First-principles data

Calculations on CrCoP2 (Pmc21) with r2SCAN yield a d(log moment)/d(log volume) of 2.51 and a K of 159 GPa.

With r2SCAN, we obtain for Ni9SnSi2 (P4/mmm) a d(log moment)/d(log volume) of 3.08 and a K of 218 GPa.

With r2SCAN, we obtain for Ca2LaMg (I4/mmm) a d(log moment)/d(log volume) of 0.68 and a K of 23.7 GPa.

With r²SCAN+U, we obtain for Fe2V2O7 (C2/m) a d(log moment)/d(log volume) of 0.03 and a K of 115 GPa.